According to LDA (VWN), WNi7 (Fm-3m) (+1.6% uniaxial strain along [111]) (remark: doubtful) has a net magnetization of 0.00 Bohr magnetons per atom. At the PET-MAD-S 1.6 (machine-learned potential) level, Ta3W13 (Amm2) (-2% uniaxial strain along [010]) shows a V/N of 16.1 Å^3/atom. According to AM05, Au2Ga (Fm-3m) has a bulk modulus B0 of 117 GPa. According to PBEsol+DMFT, TiW2MoCo8 (P3m1) has a theoretical band gap of 0.00 eV. According to r²SCAN, MgCd2Zn2O5 (I-4m2) (-1.6% biaxial strain in the (001) plane) has a median energy of optical transitions of 6.355 eV, a strain energy per atom of 1.853 meV per atom and an average in-plane stress (tensile positive) of -1.351 GPa. At the HSE level, PdPtSi2S6 (Cm) shows a theoretical minimum direct band gap of 2.607 eV. According to r²SCAN, BaScPd2Sb2 (P-3m1) has a theoretical density of 7.167 g/cm3, a mean distance to the closest neighbouring atom of 2.880 angstrom, a lattice constant a of 4.606 angstrom, a unit cell dimension c of 8.055 angstrom and a mean Sc-site bond distance (CN = 12) of 3.036 angstrom. According to GGA-PBEsol, Ti6Fe2Co3Ir (I4mm) (-3% biaxial strain in the (110) plane) has a V/N of 12.7 Å^3/atom. According to rev-vdW-DF2, PbAs4Se7 (P-3m1) has a theoretical band gap of 0.15 eV. According to r²SCAN, NpH3 (P-3m1) (remark: doubtful: the result may have an error that comes from the set-up or the analysis) has a max. atomic spin moment ms of 2.921 Bohr magnetons. According to DFT-LDA, C22H15Cl2O6P (P1) (remark: doubtful: it includes the strain energy of another functional's geometry) has an enthalpy of formation of -0.33 eV atom⁻¹. According to rVV10, Ti3Ni4Ge4 (Immm) has a near-Fermi-level density of states (DOS, window half-width ≈ 0.4 eV) of 0.619 states/eV per atom. At the HSE level, Gd2CuO4 (gadolinium cuprate) (I4/mmm) (-2.4% uniaxial strain along [100]) shows a net magnetization of 1.99 Bohr magnetons per atom. According to GGA-PBEsol, Ga3B3As4Sb2 (P3m1) (-1.2% biaxial strain in the (0001) plane) has a strain energy per atom of 2.393 meV per atom and an average in-plane stress (tensile positive) of -1.740 GPa. According to HSE, Co5Pt6 (Immm) (remark: doubtful: it relaxed to a cell whose proportions differ from the given one's by over 8%) has a near-Fermi-level density of states (DOS, window half-width ≈ 0.4 eV) of 0.357 states/eV per atom, a near-EF spin polarization of -29.92 % and a max. atomic spin moment ms of 2.500 Bohr magnetons. According to r2SCAN+rVV10, Li3Ag2Cu (Amm2) has a near-Fermi-level density of states (DOS, window half-width ≈ 0.2 eV) of 0.295 states/eV per atom.